Simulation summary

3C-SiC (F-43m), interstitial C, 3C polytype, charge 0, spin 1, about D2d symmetry, nucleus: C with 4 Si at 1.85 to 1.90 Å, 2.75 Å from the atom with the most spin, mean of 8 alike by DD-PBE0 on HSE06 geometries -> isotropic ¹³C hyperfine coupling a 11.4 MHz, axial ¹³C hyperfine coupling b (A∥ = a + 2b) 1.66 MHz, net spin on the atom (in its Voronoi cell) 0.031 electrons